Computed values

rev-vdW-DF2//r2SCAN+rVV10 gives the reaction HfCl3* → HfCl2* + Cl* (further dissociation; following HfCl4 → HfCl3* + Cl*; the grafted Hf is bonded to three O of the surface) on bare amorphous InGaZnO4 (1.16 nm² cell) (remark: not checked against measurements; one patch of a glass that a learned potential made) a reaction energy (to the product, at the best site found) of -0.16 eV.
HSE06 (relaxed in HSE06) predicts that interstitial F in amorphous In-Ga oxide (In:Ga = 2:1) (mean over sites, Fermi level at the conduction band minimum, against ½F2) (remark: a learned potential made the glass; not checked against measurements) has a ΔEf (charge -1) of -2.79 eV.
HSE06 ΔSCF on r2SCAN+rVV10 geometries predicts that a C atom (in a molecule with no bond to the surface; bonded to 3 H and Si; one of 6 alike) of intact adsorbed SiMe3(NHSiMe3) on amorphous SiO2 with 4.1 OH per nm² (coverage 0.69 per nm²) (remark: not checked against measurements; one small patch, and a learned potential made the glass; the surface is metastable, as it has a lower form) has a core-level C 1s binding-energy shift (relative to C bonded to 3 H and Si in gaseous SiMe3(NHSiMe3)) of -0.29 eV.
PBEsol + Boltzmann transport predicts that fcc Cu(111) with one substitutional Al atom per cell in its top layer (89 Å² surface supercell) (remark: the same calculation in r2SCAN missed its lab check) has a diffuse scattering fraction 1 - p (0 for specular scattering) of 0.309, a surface-scattering contribution to the resistivity–thickness product per surface, thick-film limit of 3.57 μΩ cm nm, a diffuse scattering cross section per defect of 9.6 Å² and a Δ(ρt) relative to the clean surface, per defect per nm² of 1.11 μΩ cm nm.
HISS gives one N atom replacing one O atom in amorphous In-Zn oxide (In:Zn atomic ratio 2:1) (on a fourfold O site with Zn (1.96, 2.04 Å) and In (2.13, 2.20 Å) neighbors in the pristine host, Fermi energy at the conduction band edge, with respect to ½N2 and ½O2) (remark: a learned potential made the glass; not checked against measurements, and a related check on crystals missed; a single hole may be bound too weakly; one site in one model) a ΔEf (charge 0) of 5.21 eV.
rev-vdW-DF2 gives CHCHCC adsorbed on the Mo (321) facet (remark: this method missed its lab check) a ΔE_form (ref. CH4(g) and H2(g)) of 2.91 eV.
HSE gives substrate-free 1L 2H-MoTe2 containing an intralayer Mo interstitial (remark: such sites, shapes and spins missed their lab check) a total spin magnetization for charge state +2 of 0.0 μ_B and a total spin magnetization for charge state +1 of 1 μ_B.
scalar-relativistic Hartree-Fock predicts that the isolated neutral Cd–Sn diatomic system (lowest electronic state found, relative to the separated-atom limit) (remark: not checked against measurements) has an energy relative to the separated atoms at R = 1.4 Å of 51.28 eV, an energy relative to the separated atoms at R = 1.5 Å of 33.92 eV, an energy relative to the separated atoms at R = 1.6 Å of 22.67 eV, an energy relative to the separated atoms at R = 1.8 Å of 10.31 eV, an energy relative to the separated atoms at R = 2 Å of 4.652 eV and an energy relative to the separated atoms at R = 2.2 Å of 1.950 eV.
scalar-relativistic r2SCAN gives the isolated neutral Sr–Xe diatomic system (lowest electronic state found, relative to the separated-atom limit) (remark: not checked against measurements) an energy relative to the separated atoms at R = 1.4 Å of 70.82 eV, an energy relative to the separated atoms at R = 1.5 Å of 52.18 eV, an energy relative to the separated atoms at R = 1.6 Å of 38.37 eV, an energy relative to the separated atoms at R = 1.8 Å of 20.55 eV, an energy relative to the separated atoms at R = 2 Å of 11.10 eV and an energy relative to the separated atoms at R = 2.2 Å of 6.010 eV.
DD-PBE0 on HSE06 geometries predicts that aluminum replacing lanthanum (Al_La) in A-lanthanum oxide (charge +1, spin 1/2, about Cs symmetry, nucleus: La with 7 O at 2.32 to 2.67 Å, 2.67 Å from the atom with the most spin) has a spin-up minus spin-down electron count in the atom's Voronoi cell of 0.013 electrons.
LAK ΔSCF on r2SCAN geometries predicts that an In atom (neighbours O at 2.06, 2.09, 2.12, 2.19 and 2.32 Å; nearest metal In at 3.06 Å; 2.27 Å from the defect) at an O vacancy (charge +2; the missing O was bonded to 3 In; nearest metals In at 2.3 Å, In at 2.6 Å, In at 2.6 Å, Zn at 2.9 Å and In at 2.9 Å) in amorphous In-Ga-Zn oxide (In:Ga:Zn = 5:1:3) (remark: not checked against measurements; a learned potential made the glass; without the cell's charged background, about 0.2 eV higher per unit of positive charge) has an In 3d core-level binding energy shift relative to the In average in the defect-free film of 0.16 eV.
a collision-limit estimate on ωB97M-V//PBE0-D3(BJ) predicts that the gas-phase reaction SiF2(OH)2 → SiF(OH)2 + F (remark: not checked against measurements) has an upper limit of log10 k∞ (k∞ in s⁻¹) at 200 °C of -58.1, an upper limit of log10 k∞ (k∞ in s⁻¹) at 300 °C of -44.9 and an upper limit of log10 k∞ (k∞ in s⁻¹) at 400 °C of -35.6.